Simulation summary

amorphous Si3N4 with surface densities of 4.3 NH2 and 4.3 NH per nm², reaction N-H* + Ru(C6H6)(chd) → N-Ru(C6H6)(chd·H)* (Ru(C6H6)(chd) = (benzene)(1,3-cyclohexadiene)ruthenium) at a full inhibitor layer of acetic acid (bound by AcOH + NH2* → C2H3O2* + NH3; 4.3 per nm²), 1.16 nm² cell, gas at 10 Pa by transition-state theory on HSE06-D3(BJ)//r2SCAN+rVV10 (remark: not checked against measurements; a spectator ligand has slipped on or left its metal; its edge-sharing tetrahedra may be unusually reactive; one patch of a glass that a learned potential made; the product can fall back, so it assumes a further step that takes 1 s; the slab has a lower form; with estimated vibrations) => log10 of the site-normalized net reaction rate in s⁻¹ at 150 °C, with competing channels neglected -27.3, log10 of the site-normalized net reaction rate in s⁻¹ at 250 °C, with competing channels neglected -25.0, log10 of the site-normalized net reaction rate in s⁻¹ at 350 °C, with competing channels neglected -23.4
methylated amorphous SiO2 (a model of SiOCH), with 2.8 Si-CH3 and 1.4 OH per nm², reaction O-[C4H12NSi]* + Ta(NMe2)5 → O-Ta(NMe2)4* + [C4H12NSi]NMe2 (Ta(NMe2)5 = pentakis(dimethylamido)tantalum) at a full inhibitor layer of bis(dimethylamino)dimethylsilane (bound by SiMe2(NMe2)2 + H* → SiC4H12N* + C2H7N; 0.7 per nm²), 1.45 nm² cell, gas at 10 Pa by transition-state theory on rev-vdW-DF2//r2SCAN+rVV10 (remark: not checked against measurements; a higher saddle may lie on the way; from a constrained structure, not a true saddle; one patch of a glass that a learned potential made; the slab may have a lower form; with estimated vibrations) => log10 of the site-normalized net reaction rate in s⁻¹ at 150 °C, with competing channels neglected -31.1, log10 of the site-normalized net reaction rate in s⁻¹ at 250 °C, with competing channels neglected -25.6, log10 of the site-normalized net reaction rate in s⁻¹ at 350 °C, with competing channels neglected -21.8